DFT results

When tetragonal BaIn₄Si₃ in P4/mmm, no. 123 (under uniaxial strain of +0.8% in the [100] direction) is calculated with GGA-PBE, the density of states within about 0.2 eV of the Fermi level is 0.472 states/eV per atom, the energy relative to the unstrained cell is 0.093 meV/atom and the uniaxial stress, positive in tension is 0.130 GPa.
When TiNb5N6 in P-6m2 is calculated with GGA-PBEsol, the calculated band gap is 0.00 eV.